- TiMnO$_{3}$-II: DFT (PBEsol) calculated direct gap E$_{g}$,dir 0.867 eV